First-principles data

Sr2ScO3F (P4/nmm), neutral Sr vacancy (5-fold site), 28-atom cell, from the pure elements | hybrid DFT (HSE06) (remark: doubtful: it includes the strain energy of another functional's geometry) | formation energy E_f 9.60 eV
trigonal Ru2Cu7Al3 (P3m1), neutral Al_Ru (next to 4 Al, 9 Cu and 1 Ru), 36-atom simulation cell, with respect to the elemental phases | optB88-vdW (remark: doubtful: it includes the strain energy of another functional's geometry) | formation energy E_f -1.02 eV
LiAcSbH (P3m1), neutral Li interstitial, 32-atom cell, from the pure elements | DFT (r2SCAN) (remark: doubtful) | formation energy E_f 1.75 eV
hexagonal Rh3Co (P63/mmc), neutral Va_Rh, supercell of 24 atoms, under cobalt-rich conditions | hybrid DFT (HSE06) (remark: doubtful: it includes the strain energy of another functional's geometry) | formation energy E_f 0.59 eV
orthorhombic Si5C7 (Pmm2), neutral Si_C (site 6 of 7), supercell of 48 atoms, under silicon-rich conditions | r2SCAN-L (remark: doubtful: it includes the strain energy of another functional's geometry) | formation energy E_f 1.63 eV
LiTaIrAl (F-43m), neutral Ta-on-Li antisite, 32-atom cell, from the pure elements | DFT (LDA) (remark: doubtful: it includes the strain energy of another functional's geometry) | formation energy E_f 2.09 eV
monoclinic CdZnGeO4 (Cm), neutral Va_Cd (5-fold site), 28-atom simulation cell, with respect to the elemental phases | r2SCAN+D3(BJ)-ATM | formation energy E_f 4.82 eV
monoclinic HgZn7SeTe7 (Pm), neutral Va_Zn (site 7 of 7), 32-atom simulation cell, with respect to the elemental phases | DFT-PBEsol (remark: doubtful) | formation energy E_f 1.80 eV
K5CoSeO2 (P4/mmm), neutral O vacancy, 36-atom cell, from the pure elements | r2SCAN+rVV10 | formation energy E_f 6.21 eV
trigonal Zr6TiBi2 (P31m), neutral Va_Bi, 27-atom simulation cell, with respect to the elemental phases | DFT (r2SCAN) | formation energy E_f 3.43 eV
trigonal Ti2CoNi2Si4 (P-3m1), neutral Si_Ni, 36-atom simulation cell, with respect to the elemental phases | DFT (LDA) (remark: doubtful: it includes the strain energy of another functional's geometry) | formation energy E_f 1.83 eV
La8GeTe4S3 (R-3m), neutral Te interstitial, 32-atom cell, from the pure elements | PET-MAD-S 1.6 (machine-learned potential) | formation energy E_f 1.04 eV
triclinic ZrSn4S2Se8 (P1), neutral Va_Se (site 5 of 8), 30-atom simulation cell, with respect to the elemental phases | r2SCAN+D3(BJ)-ATM | formation energy E_f 2.43 eV
Ag2Zn3Al2 (C2/m), neutral Zn vacancy (next to 4 Ag, 3 Al and 5 Zn), 28-atom cell, from the pure elements | MACE-MPA-0 (machine-learned potential) | formation energy E_f 0.22 eV
Ba2AuAg3Sn4 (P-4m2), neutral Ba vacancy, 30-atom cell, from the pure elements | DFT (r2SCAN) | formation energy E_f 3.84 eV
tetragonal Pd8Zn2P (P4/mmm), neutral Pd_Zn, 44-atom simulation cell, with respect to the elemental phases | DFT-PBEsol | formation energy E_f 1.01 eV
tetragonal In6AsSb5 (P4mm), neutral Va_Sb (site 1 of 5), 24-atom simulation cell, with respect to the elemental phases | hybrid DFT (HSE06) (remark: doubtful: it includes the strain energy of another functional's geometry) | formation energy E_f 0.56 eV
tetragonal Ba2GaNbO6 (P4/mmm), neutral Nb_Ga, 40-atom simulation cell, with respect to the elemental phases | DFT-PBEsol | formation energy E_f -2.74 eV
rhombohedral HfZr2V2N5 (R-3m), neutral Va_Hf, 40-atom simulation cell, with respect to the elemental phases | DFT-PBEsol (remark: doubtful) | formation energy E_f 2.40 eV
rhombohedral Ru3PtGa4 (R-3m), neutral Va_Ga (8-fold site), 32-atom simulation cell, with respect to the elemental phases | hybrid DFT (HSE06) (remark: doubtful: it includes the strain energy of another functional's geometry) | formation energy E_f 3.16 eV
orthorhombic Ga5AlP3Sb3 (Pmm2), neutral Va_P (site 3 of 3), 24-atom simulation cell, with respect to the elemental phases | hybrid DFT (HSE06) (remark: doubtful: it includes the strain energy of another functional's geometry) | formation energy E_f 3.46 eV
monoclinic Hg3Zn2Se2Te3 (Cm), neutral Va_Te (site 3 of 3), 30-atom simulation cell, with respect to the elemental phases | DFT (LDA) (remark: doubtful: it includes the strain energy of another functional's geometry) | formation energy E_f 2.05 eV
trigonal Ni2AgCuAl6 (P3m1), neutral Va_Ni (site 1 of 2), 40-atom simulation cell, with respect to the elemental phases | hybrid DFT (HSE06) (remark: doubtful: it includes the strain energy of another functional's geometry) | formation energy E_f 2.12 eV
cubic LuNi4Cd (F-43m), neutral Va_Ni, 24-atom simulation cell, with respect to the elemental phases | hybrid DFT (HSE06) (remark: doubtful: it includes the strain energy of another functional's geometry) | formation energy E_f 1.50 eV